Computed values

orthorhombic YNp$_2$ (Cmmm) by r²SCAN => largest atomic moment 3.70 μB, magnetisation 0.00 T, size of the spin polarisation at Fermi level 0.00 %, lead of parallel spins over the best other order -97.5 meV per magnetic atom
triclinic ScSeS (P-1) by r²SCAN => density 4.02 g/cm³, energy above competing phases 67 meV/atom, cohesive energy 4.87 eV/atom